Formula & Case & Theory & Remark & Result \\
\hline
methylated amorphous SiO2 (a model of SiOCH), with 2.8 Si-CH3 and 1.4 OH per nm², carrying the product of O-H* + CoCp(CO)2 → O-Co(CO)2* + CpH & H2 adsorbed, A = 1.45 nm² per cell & r²SCAN+rVV10 & not checked against measurements; a structure isn't fully relaxed; one patch of a glass that a learned potential made; the slab may have a lower form & energy change on adsorption of the intact molecule (negative if bound) -0.22 eV \\
bare Cu(111) & reaction [C6H6N]* + Hf(MeCp)2Me2 → Me* + [C6H6N]Hf(MeCp)2Me (Hf(MeCp)2Me2 = dimethylbis(methylcyclopentadienyl)hafnium) at a full inhibitor layer of aniline (bound by aniline → C6H6N* + ½ H2; 5.4 per nm²), less one molecule per cell,, 1.48 nm² cell & rev-vdW-DF2//r²SCAN+rVV10 & not checked against measurements; a higher saddle may lie on the way; a lower path may exist; a surface atom is drawn up, over an unknown barrier; an inhibitor lifts off the surface, over an unknown barrier; an unconfirmed saddle & ΔE‡ relative to the separated reactants 1.51 eV; energy barrier with respect to the adsorbed state 2.12 eV \\